Calculated properties

## Y<sub>2</sub>C<sub>3</sub>N<sub>6</sub> (space group C2/m, #12)
BLYP results
electron effective mass m*: 0.80 m₀

## TiV2WSi8 (space group P2)
r²SCAN results
lattice parameter a: 4.583 Å
b-axis lattice constant: 8.106 Å
c: 4.810 Å

## InSiO<sub>3</sub> (space group P-31m, #162)
HSE results
formation enthalpy: -2.0 eV/atom

## La2Pt3AgSn4 (space group P-4m2), neutral Sn vacancy (site 1 of 3), 30-atom cell, from the pure elements
PET-OMAD-S (machine-learned potential) results
E<sub>form</sub>: 2.0 eV

## Sr2InSbO6 (space group P21/c), neutral In vacancy, 40-atom cell
GGA-PBEsol results
total spin moment per cell: 3 μ_B
largest on-site spin moment: 0.267 μ_B

## Cu2HgSiS3Se (space group Cm), (010) surface, 15.5 Å film
HSE12s+SOC results
calculated E<sub>g</sub>: 2.0 eV

## Pt3SSe2Te3 (space group Cm), neutral Se-on-Te antisite (site 1 of 3), 27-atom cell, from the pure elements
MS2 results
remark: doubtful: it includes the strain energy of another functional's geometry
E<sub>form</sub>: 0.1 eV

## Mg<sub>4</sub>Cd<sub>5</sub>HgTe<sub>10</sub> (space group C222, #21)
PET-MAD-S 1.6 (machine-learned potential) results
bulk modulus B: 37 GPa